Simulation summary

compound; symmetry; system; method; computed electronic band gap [eV]; observed
barium strontium tin oxide Ba2SrSn3O9; Cmmm; -; LDA; 0.20; -
barium titanium ruthenium oxide Ba2TiRuO6; Amm2; (001)-plane biaxial strain: +1.5%; PBE; 0.00; -
AsNbO4; Pmn21; -1.2% strain applied along the [001] axis; HSE06@PBE; 4.07; -
CaF2; Pnma; -; HSE06; 9.60; CaF2 (Fm-3m): band gap 12.6 eV
MnP-type tungsten phosphide; -; 3 GPa; PBEsol; 0.00; WP (B31, Pnma) at ambient pressure: band gap 0 eV (a metal, no gap)
ordered In0.75Ga0.25Te0.5Se0.5; F222; 3 GPa; HSEsol; 0.00; -
yttrium scandium nitride Y3Sc4N7; R3m; -; HSEsol; 0.84; -
AlN (aluminum nitride); P-6m2; relaxed from the WC structure type; HSE06; 1.25; AlN (P63mc): band gap 6.3 eV (direct)